Simulation summary

At the DFT-r2SCAN level, cubic KTl2MoF6 (Fm-3m) shows a formation enthalpy of -2.44 eV/atom.
According to DFT-r2SCAN, hexagonal Li2Gd2GaGe (P-6m2) has a formation enthalpy of -0.55 eV/atom.
As measured, La3Ni (Pnma) has a formation enthalpy of -52.1 kJ/mol. At the DFT-PBE level, orthorhombic La3Ni (Pnma) shows a formation enthalpy of -0.19 eV/atom.
Experimentally, CaAl2O4 (orthorhombic) has a formation enthalpy of -2326 kJ/mol. At the DFT-r2SCAN level, rhombohedral monocalcium aluminate (R3m) shows a formation enthalpy of -3.16 eV/atom.
According to DFT-PBE, tetragonal CaPt2AuGe (P4/nmm) has a formation enthalpy of -0.65 eV/atom.
At the DFT-r2SCAN level, tetragonal MnCrSbO6 (P4_2nm) shows a formation enthalpy of -1.97 eV/atom.
At the r²SCAN+D3 level, hexagonal TaHS2 (P6_3/mmc) shows a formation enthalpy of -1.01 eV/atom.
According to r²SCAN+rVV10, tetragonal Cs2MnAt4 (I-42m) has a formation enthalpy of -1.14 eV/atom.